Calculated properties

MS0 predicts that trigonal ordered Hf0.5Zr0.5Se1.5Te0.5 in P3m1, No. 156 has a D(E) averaged from about 0.2 eV below to about 0.2 eV above E_F of 0.164 states/eV per atom.
PET-MAD-S 1.6 (machine-learned potential) gives orthorhombic AlGaInP3 in Cmc21, No. 36 a lowest ω_opt(Γ) (< 0 if imaginary) of 54.89 cm⁻¹, a lattice thermal conductivity (κ_xx + κ_yy + κ_zz)/3 at 300 K of 27.13 W/(m K) and a mean κ_lat of the monoisotopic crystal at T = 300 K of 27.37 W/(m K).